crystal	system	theory	remark	energy relative to the stoichiometric interface (O$_{2}$ reference at 0 K, uncorrected) [eV per O removed]
a shorted capacitor of polar (Pca21) Hf0.5Zr0.5O2 (001) between Ta-ended TaN(111) electrodes	8 cation planes thick, ordered alloy, rock-salt TaN strained to fit the film, abrupt single-domain model, polarization counted from cubic fluorite, with 1 O removed for each outermost cation at its top interface, polarized toward the top interface	PBEsol with a finer k-mesh on r²SCAN+rVV10 geometries	not checked against measurements; an electrode reconstructed; an electrode reconstructed in the reference capacitor; includes any change in the interface's reconstruction	4.86